Relaxed structures from a DFT study of Al(CH3)3 adsorbed on Al-terminated γ-TiAl(110) precovered with 17.5 Al per nm²

They can include metastable forms and reference structures, such as a clean host or a free molecule. Learned potentials proposed many of the starting structures, and made any amorphous part.

A slab (Al73C3H9Ti36), relaxed in rev-vdW-DF2 with the first 48 atoms held:
121
Lattice="12.1905 0 0 -4.0635 11.2331 0 0 0 30" pbc="T T F"
Al 0 1.404 6
Al 4.064 1.404 6
Al 8.127 1.404 6
Al 0 4.212 6
Al 4.064 4.212 6
Al 8.127 4.212 6
Al 0 7.021 6
Al 4.064 7.021 6
Al 8.127 7.021 6
Al 0 9.829 6
Al 4.064 9.829 6
Al 8.127 9.829 6
Ti 2.032 0 7.404
Ti 6.095 0 7.404
Ti 10.159 0 7.404
Ti 2.032 2.808 7.404
Ti 6.095 2.808 7.404
Ti 10.159 2.808 7.404
Ti -2.032 5.617 7.404
Ti 2.032 5.617 7.404
Ti 6.095 5.617 7.404
Ti -2.032 8.425 7.404
Ti 2.032 8.425 7.404
Ti 6.095 8.425 7.404
Al 0 1.404 8.808
Al 4.064 1.404 8.808
Al 8.127 1.404 8.808
Al 0 4.212 8.808
Al 4.064 4.212 8.808
Al 8.127 4.212 8.808
Al 0 7.021 8.808
Al 4.064 7.021 8.808
Al 8.127 7.021 8.808
Al 0 9.829 8.808
Al 4.064 9.829 8.808
Al 8.127 9.829 8.808
Ti 2.032 0 10.212
Ti 6.095 0 10.212
Ti 10.159 0 10.212
Ti 2.032 2.808 10.212
Ti 6.095 2.808 10.212
Ti 10.159 2.808 10.212
Ti -2.032 5.617 10.212
Ti 2.032 5.617 10.212
Ti 6.095 5.617 10.212
Ti -2.032 8.425 10.212
Ti 2.032 8.425 10.212
Ti 6.095 8.425 10.212
Al 0 1.395 11.621
Al 4.065 1.395 11.621
Al 8.125 1.397 11.62
Al -0.004 4.214 11.617
Al 4.064 4.216 11.614
Al 8.13 4.214 11.614
Al -0.001 7.024 11.622
Al 4.061 7.023 11.622
Al 8.131 7.023 11.623
Al 0 9.83 11.627
Al 4.059 9.828 11.63
Al 8.132 9.829 11.63
Ti 2.027 2.807 12.974
Ti 6.106 2.812 12.986
Ti 10.152 2.797 12.996
Ti -2.027 5.615 13.016
Ti 2.023 5.614 13.019
Ti 6.099 5.617 13.01
Ti -2.024 8.422 13.035
Ti 2.024 8.422 13.033
Ti 6.096 8.427 13.014
Ti 2.024 11.228 13.047
Ti 6.093 11.227 13.018
Ti -2.021 11.23 13.051
Al 0.004 1.4 14.408
Al 4.068 1.426 14.385
Al 8.122 1.403 14.414
Al -0.012 4.204 14.395
Al 4.065 4.22 14.385
Al 8.136 4.212 14.4
Al -0.003 7.021 14.425
Al 4.063 7.027 14.414
Al 8.131 7.022 14.421
Al 0.003 9.827 14.388
Al 4.061 9.832 14.432
Al 8.13 9.831 14.432
Al 2.013 2.837 15.78
Al 10.152 2.798 15.833
Al 6.119 2.866 15.807
Al 2.037 5.638 15.849
Al 2.067 0.009 15.933
Al 6.068 0.045 15.919
Al 10.159 0.007 15.86
Al 10.149 5.597 15.855
Al 6.101 5.655 15.85
Al -2.033 8.415 15.883
Al 2.033 8.445 15.88
Al 6.097 8.44 15.851
Al 4.055 1.581 17.194
Al -0.009 6.917 17.232
Al 0.001 1.393 17.323
Al 8.129 1.43 17.327
Al 0.003 4.14 17.286
Al 8.124 4.217 17.327
Al 4.065 4.279 17.309
Al 8.117 7.02 17.33
Al 4.079 7.053 17.316
Al 8.104 9.821 17.329
Al 4.085 9.851 17.329
Al 0.023 9.796 17.422
H 0.997 10.917 19.42
C 0.098 10.284 19.491
H -0.795 10.928 19.533
Al 0.003 8.013 19.637
H 2.574 8.095 20.015
H -2.551 8.341 20.009
H 1.929 6.513 20.493
H -2.056 6.715 20.514
C 1.724 7.596 20.509
C -1.75 7.774 20.511
H 0.173 9.87 20.52
H 1.719 7.915 21.566
H -1.712 8.109 21.562

A slab (Al73C3H9Ti36), relaxed in rev-vdW-DF2 with the first 48 atoms held:
121
Lattice="12.1905 0 0 -4.0635 11.2331 0 0 0 30" pbc="T T F"
Al 0 1.404 6
Al 4.064 1.404 6
Al 8.127 1.404 6
Al 0 4.212 6
Al 4.064 4.212 6
Al 8.127 4.212 6
Al 0 7.021 6
Al 4.064 7.021 6
Al 8.127 7.021 6
Al 0 9.829 6
Al 4.064 9.829 6
Al 8.127 9.829 6
Ti 2.032 0 7.404
Ti 6.095 0 7.404
Ti 10.159 0 7.404
Ti 2.032 2.808 7.404
Ti 6.095 2.808 7.404
Ti 10.159 2.808 7.404
Ti -2.032 5.617 7.404
Ti 2.032 5.617 7.404
Ti 6.095 5.617 7.404
Ti -2.032 8.425 7.404
Ti 2.032 8.425 7.404
Ti 6.095 8.425 7.404
Al 0 1.404 8.808
Al 4.064 1.404 8.808
Al 8.127 1.404 8.808
Al 0 4.212 8.808
Al 4.064 4.212 8.808
Al 8.127 4.212 8.808
Al 0 7.021 8.808
Al 4.064 7.021 8.808
Al 8.127 7.021 8.808
Al 0 9.829 8.808
Al 4.064 9.829 8.808
Al 8.127 9.829 8.808
Ti 2.032 0 10.212
Ti 6.095 0 10.212
Ti 10.159 0 10.212
Ti 2.032 2.808 10.212
Ti 6.095 2.808 10.212
Ti 10.159 2.808 10.212
Ti -2.032 5.617 10.212
Ti 2.032 5.617 10.212
Ti 6.095 5.617 10.212
Ti -2.032 8.425 10.212
Ti 2.032 8.425 10.212
Ti 6.095 8.425 10.212
Al 0.005 1.414 11.649
Al 4.064 1.4 11.638
Al 8.123 1.4 11.64
Al -0.001 4.205 11.648
Al 4.062 4.196 11.617
Al 8.13 4.195 11.617
Al -0.005 7.008 11.626
Al 4.061 7.021 11.597
Al 8.133 7.023 11.597
Al -0.004 9.831 11.629
Al 4.059 9.847 11.618
Al 8.135 9.849 11.615
Ti 6.101 5.622 12.926
Ti 6.11 8.44 12.94
Ti 2.069 5.612 13.025
Ti 10.114 5.615 13.025
Ti -2.059 8.415 12.99
Ti 2.043 8.404 12.968
Ti 2.046 0.007 13.053
Ti 10.158 0.009 13.051
Ti 2.064 2.808 13.072
Ti 6.092 2.797 13.055
Ti 10.132 2.805 13.07
Ti 2.017 11.23 13.082
Al 4.062 1.388 14.43
Al 8.121 1.399 14.421
Al -0.002 4.219 14.423
Al 4.09 4.225 14.405
Al 8.106 4.232 14.405
Al -0.01 6.996 14.359
Al 4.089 7.02 14.352
Al 8.109 7.032 14.374
Al -0.002 9.783 14.404
Al 4.042 9.814 14.376
Al 8.149 9.851 14.401
Al 0.008 1.419 14.461
Al 6.096 5.621 15.663
Al 6.105 8.536 15.702
Al 2.038 8.35 15.774
Al -2.056 8.427 15.822
Al 10.14 0.08 15.913
Al 6.102 2.729 15.902
Al 2.067 2.773 15.941
Al 10.127 2.855 15.928
Al 2.088 5.572 15.869
Al 10.098 5.654 15.873
Al -1.994 11.211 15.925
Al 2.012 11.148 15.963
Al 4.173 4.243 17.224
Al 8.027 4.28 17.219
Al 0.008 9.661 17.239
Al 4.075 9.742 17.204
Al 0.002 1.418 17.348
Al 0 4.212 17.317
Al 0.003 6.958 17.284
Al 4.246 7.066 17.264
Al 7.931 7.142 17.289
Al 8.114 9.866 17.311
Al 4.086 1.362 17.459
Al 8.117 1.359 17.457
Al 6.109 5.524 18.695
C 8.162 1.503 19.45
C 4.048 1.313 19.457
H 4.861 0.674 19.835
H 3.092 0.883 19.796
H 7.23 1.968 19.808
H 9.002 2.141 19.766
H 8.271 0.519 19.931
H 4.155 2.314 19.901
C 6.091 5.531 20.672
H 6.065 4.501 21.06
H 6.992 6.024 21.068
H 5.207 6.064 21.054

A slab (Al73C3H9Ti36), relaxed in rev-vdW-DF2 with the first 48 atoms held:
121
Lattice="12.1905 0 0 -4.0635 11.2331 0 0 0 30" pbc="T T F"
Al 0 1.404 6
Al 4.064 1.404 6
Al 8.127 1.404 6
Al 0 4.212 6
Al 4.064 4.212 6
Al 8.127 4.212 6
Al 0 7.021 6
Al 4.064 7.021 6
Al 8.127 7.021 6
Al 0 9.829 6
Al 4.064 9.829 6
Al 8.127 9.829 6
Ti 2.032 0 7.404
Ti 6.095 0 7.404
Ti 10.159 0 7.404
Ti 2.032 2.808 7.404
Ti 6.095 2.808 7.404
Ti 10.159 2.808 7.404
Ti -2.032 5.617 7.404
Ti 2.032 5.617 7.404
Ti 6.095 5.617 7.404
Ti -2.032 8.425 7.404
Ti 2.032 8.425 7.404
Ti 6.095 8.425 7.404
Al 0 1.404 8.808
Al 4.064 1.404 8.808
Al 8.127 1.404 8.808
Al 0 4.212 8.808
Al 4.064 4.212 8.808
Al 8.127 4.212 8.808
Al 0 7.021 8.808
Al 4.064 7.021 8.808
Al 8.127 7.021 8.808
Al 0 9.829 8.808
Al 4.064 9.829 8.808
Al 8.127 9.829 8.808
Ti 2.032 0 10.212
Ti 6.095 0 10.212
Ti 10.159 0 10.212
Ti 2.032 2.808 10.212
Ti 6.095 2.808 10.212
Ti 10.159 2.808 10.212
Ti -2.032 5.617 10.212
Ti 2.032 5.617 10.212
Ti 6.095 5.617 10.212
Ti -2.032 8.425 10.212
Ti 2.032 8.425 10.212
Ti 6.095 8.425 10.212
Al -0.002 1.413 11.621
Al 4.064 1.413 11.621
Al 8.129 1.412 11.621
Al 0 4.211 11.627
Al 4.058 4.213 11.63
Al 8.132 4.213 11.63
Al 0.001 7.018 11.623
Al 4.06 7.019 11.623
Al 8.13 7.018 11.622
Al 0.004 9.827 11.617
Al 4.061 9.827 11.615
Al 8.126 9.825 11.614
Ti 2.037 0.002 12.974
Ti 6.102 0.011 12.996
Ti 2.022 2.812 13.048
Ti 6.096 2.815 13.018
Ti 10.167 2.814 13.05
Ti -2.024 5.619 13.032
Ti 2.024 5.62 13.035
Ti 6.094 5.614 13.014
Ti -2.023 8.428 13.018
Ti 2.027 8.427 13.017
Ti 6.092 8.425 13.01
Ti 6.085 11.23 12.986
Al -0.004 1.383 14.385
Al 4.061 1.408 14.407
Al 8.133 1.407 14.415
Al 0 4.215 14.388
Al 4.061 4.212 14.433
Al 8.13 4.21 14.431
Al 0.003 7.021 14.425
Al 4.06 7.021 14.42
Al 8.128 7.014 14.415
Al 0.012 9.838 14.395
Al 4.054 9.83 14.4
Al 8.125 9.822 14.385
Al 6.102 0.011 15.833
Al -2.038 8.402 15.847
Al 6.09 8.389 15.85
Al -2.013 11.201 15.78
Al 6.071 11.179 15.806
Al 2.002 2.796 15.923
Al 6.095 2.802 15.86
Al 10.191 2.767 15.929
Al 2.034 5.628 15.881
Al 6.094 5.602 15.851
Al 10.159 5.595 15.883
Al 2.04 8.445 15.858
Al 0.007 1.227 17.193
Al 0.002 7.124 17.232
Al 4.063 1.415 17.322
Al 8.125 1.379 17.328
Al 4.086 4.221 17.329
Al 8.105 4.191 17.329
Al 4.075 7.023 17.329
Al 8.112 6.988 17.317
Al 4.067 9.825 17.326
Al 8.125 9.762 17.309
Al -0.005 9.901 17.286
Al 0.009 4.245 17.422
H -0.844 3.108 19.5
H 0.951 3.128 19.453
C 0.047 3.757 19.492
Al -0.013 6.029 19.637
H 9.618 5.74 20.003
H 2.558 5.914 20.021
H 0.073 4.168 20.524
C -1.765 6.3 20.503
C 1.711 6.415 20.519
H -2.056 7.362 20.499
H 1.927 7.495 20.517
H -1.735 5.971 21.557
H 1.698 6.083 21.572

A slab (Al73C3H9Ti36), relaxed in rev-vdW-DF2 with the first 48 atoms held:
121
Lattice="12.1905 0 0 -4.0635 11.2331 0 0 0 30" pbc="T T F"
Al 0 1.404 6
Al 4.064 1.404 6
Al 8.127 1.404 6
Al 0 4.212 6
Al 4.064 4.212 6
Al 8.127 4.212 6
Al 0 7.021 6
Al 4.064 7.021 6
Al 8.127 7.021 6
Al 0 9.829 6
Al 4.064 9.829 6
Al 8.127 9.829 6
Ti 2.032 0 7.404
Ti 6.095 0 7.404
Ti 10.159 0 7.404
Ti 2.032 2.808 7.404
Ti 6.095 2.808 7.404
Ti 10.159 2.808 7.404
Ti -2.032 5.617 7.404
Ti 2.032 5.617 7.404
Ti 6.095 5.617 7.404
Ti -2.032 8.425 7.404
Ti 2.032 8.425 7.404
Ti 6.095 8.425 7.404
Al 0 1.404 8.808
Al 4.064 1.404 8.808
Al 8.127 1.404 8.808
Al 0 4.212 8.808
Al 4.064 4.212 8.808
Al 8.127 4.212 8.808
Al 0 7.021 8.808
Al 4.064 7.021 8.808
Al 8.127 7.021 8.808
Al 0 9.829 8.808
Al 4.064 9.829 8.808
Al 8.127 9.829 8.808
Ti 2.032 0 10.212
Ti 6.095 0 10.212
Ti 10.159 0 10.212
Ti 2.032 2.808 10.212
Ti 6.095 2.808 10.212
Ti 10.159 2.808 10.212
Ti -2.032 5.617 10.212
Ti 2.032 5.617 10.212
Ti 6.095 5.617 10.212
Ti -2.032 8.425 10.212
Ti 2.032 8.425 10.212
Ti 6.095 8.425 10.212
Al -0.005 1.403 11.63
Al 4.069 1.404 11.63
Al 8.127 1.405 11.627
Al -0.002 4.204 11.621
Al 4.063 4.203 11.621
Al 8.129 4.203 11.621
Al 0.003 7.022 11.615
Al 4.06 7.022 11.617
Al 8.128 7.024 11.614
Al 0.004 9.831 11.623
Al 4.062 9.832 11.622
Al 8.124 9.831 11.622
Ti 2.033 0.002 13.014
Ti 2.03 2.801 13.018
Ti 6.106 2.804 13.049
Ti 10.15 2.802 13.049
Ti -2.021 5.62 12.986
Ti 2.025 5.605 12.996
Ti 6.09 5.615 12.974
Ti -2.029 8.425 13.01
Ti 2.036 8.422 13.016
Ti 6.087 8.422 13.019
Ti 2.039 11.229 13.035
Ti 6.087 11.23 13.033
Al -0.003 1.407 14.432
Al 4.066 1.405 14.433
Al 8.128 1.401 14.388
Al -0.006 4.21 14.415
Al 4.066 4.208 14.408
Al 8.131 4.234 14.385
Al 0.009 7.02 14.4
Al 4.051 7.011 14.395
Al 8.129 7.027 14.385
Al 0.004 9.829 14.42
Al 4.06 9.829 14.425
Al 8.126 9.835 14.415
Al 2.025 5.606 15.833
Al 6.076 5.647 15.78
Al -2.008 5.671 15.806
Al 6.101 8.447 15.848
Al -2.027 8.461 15.85
Al 2.033 0.014 15.851
Al 10.158 0.02 15.883
Al 2.032 2.814 15.86
Al 6.127 2.819 15.926
Al 10.128 2.85 15.926
Al 2.023 8.404 15.856
Al 2.029 11.222 15.881
Al 8.12 4.389 17.193
Al 4.058 9.724 17.232
Al 0.022 1.425 17.329
Al 4.04 1.396 17.329
Al 0.002 4.237 17.327
Al 4.063 4.201 17.323
Al 4.068 6.948 17.286
Al -0.004 7.024 17.326
Al 8.129 7.087 17.309
Al -0.012 9.827 17.329
Al 8.142 9.861 17.317
Al 8.126 1.37 17.421
C 8.12 1.859 19.492
H 7.223 2.498 19.471
H 9.019 2.497 19.48
Al 4.062 10.82 19.638
H 1.497 11.013 20.018
H 6.629 11.031 20.004
H 8.114 1.45 20.525
H 2.076 9.41 20.508
H 6.062 9.427 20.506
C 2.326 10.483 20.514
C 5.805 10.499 20.507
H 2.348 10.811 21.568
H 5.785 10.833 21.559

A slab (Al73C3H9Ti36), relaxed in rev-vdW-DF2 with the first 48 atoms held:
121
Lattice="12.1905 0 0 -4.0635 11.2331 0 0 0 30" pbc="T T F"
Al 0 1.404 6
Al 4.064 1.404 6
Al 8.127 1.404 6
Al 0 4.212 6
Al 4.064 4.212 6
Al 8.127 4.212 6
Al 0 7.021 6
Al 4.064 7.021 6
Al 8.127 7.021 6
Al 0 9.829 6
Al 4.064 9.829 6
Al 8.127 9.829 6
Ti 2.032 0 7.404
Ti 6.095 0 7.404
Ti 10.159 0 7.404
Ti 2.032 2.808 7.404
Ti 6.095 2.808 7.404
Ti 10.159 2.808 7.404
Ti -2.032 5.617 7.404
Ti 2.032 5.617 7.404
Ti 6.095 5.617 7.404
Ti -2.032 8.425 7.404
Ti 2.032 8.425 7.404
Ti 6.095 8.425 7.404
Al 0 1.404 8.808
Al 4.064 1.404 8.808
Al 8.127 1.404 8.808
Al 0 4.212 8.808
Al 4.064 4.212 8.808
Al 8.127 4.212 8.808
Al 0 7.021 8.808
Al 4.064 7.021 8.808
Al 8.127 7.021 8.808
Al 0 9.829 8.808
Al 4.064 9.829 8.808
Al 8.127 9.829 8.808
Ti 2.032 0 10.212
Ti 6.095 0 10.212
Ti 10.159 0 10.212
Ti 2.032 2.808 10.212
Ti 6.095 2.808 10.212
Ti 10.159 2.808 10.212
Ti -2.032 5.617 10.212
Ti 2.032 5.617 10.212
Ti 6.095 5.617 10.212
Ti -2.032 8.425 10.212
Ti 2.032 8.425 10.212
Ti 6.095 8.425 10.212
Al 0.004 1.406 11.623
Al 4.062 1.407 11.623
Al 8.124 1.407 11.622
Al 0.005 4.212 11.63
Al 4.064 4.214 11.627
Al 8.122 4.212 11.63
Al 0 7.012 11.621
Al 4.066 7.012 11.621
Al 8.125 7.013 11.621
Al -0.004 9.831 11.617
Al 4.065 9.833 11.613
Al 8.13 9.831 11.615
Ti 10.162 0.001 13.01
Ti 2.039 2.805 13.035
Ti 6.088 2.806 13.033
Ti 10.161 2.811 13.014
Ti 2.042 5.613 13.048
Ti 6.087 5.611 13.05
Ti 10.158 5.61 13.018
Ti -2.038 8.414 12.996
Ti 2.027 8.423 12.974
Ti 6.106 8.428 12.986
Ti -2.027 11.231 13.017
Ti 2.024 11.231 13.018
Al 0.004 1.405 14.42
Al 4.061 1.405 14.425
Al 8.127 1.411 14.415
Al 0.003 4.214 14.433
Al 4.064 4.21 14.388
Al 8.124 4.216 14.431
Al 0.003 7.017 14.407
Al 4.067 7.043 14.385
Al 8.121 7.019 14.415
Al -0.012 9.82 14.395
Al 4.066 9.836 14.385
Al 8.137 9.829 14.4
Al 6.102 0.024 15.848
Al 10.164 0.037 15.85
Al -2.038 8.415 15.833
Al 2.014 8.458 15.78
Al 6.12 8.48 15.806
Al 2.03 2.798 15.881
Al 6.095 2.831 15.883
Al 10.161 2.823 15.851
Al -2.031 5.623 15.86
Al 2.062 5.63 15.922
Al 6.063 5.658 15.93
Al -2.04 11.213 15.858
Al 4.062 1.302 17.233
Al 4.058 7.199 17.193
Al -0.011 1.403 17.329
Al 8.143 1.438 17.316
Al -0.022 4.205 17.33
Al 8.15 4.234 17.329
Al 0.001 7.01 17.322
Al 8.129 7.046 17.328
Al 0.005 9.758 17.286
Al 8.123 9.833 17.326
Al 4.066 9.897 17.309
Al 4.052 4.181 17.422
H 3.1 5.302 19.436
C 4.002 4.67 19.491
H 4.895 5.316 19.515
Al 4.083 2.399 19.638
H 1.515 2.49 20.036
H 6.64 2.724 19.992
H 2.162 0.912 20.524
H 6.151 1.094 20.488
C 2.368 1.994 20.528
C 5.844 2.152 20.496
H 3.95 4.258 20.522
H 5.814 2.479 21.55
H 2.384 2.324 21.582
